Computed values

With r2SCAN+rVV10, we obtain for a gain peak (mostly the O-H stretch of OH bonded to Hf and Si) in the infrared difference spectrum (after less before, reacting groups only, field normal to the surface, 20 cm-1 line width) of the step La-O-H* + HfCl4 → La-O-HfCl3* + HCl (earlier: LaCp3 binds at O-H and loses Cp as CpH, then H2O replaces the grafted group's Cp with OH, releasing CpH (twice)) on SiO2(101) (α-cristobalite, 4.9 single silanols/nm²) (supercell cross-section 1.6 nm²) (remark: such values missed their lab check in r2SCAN+rVV10; other bonds also changed, which the equation doesn't show; the product may have lower forms) a harmonic vibrational wavenumber ν̃ of 3646 1/cm.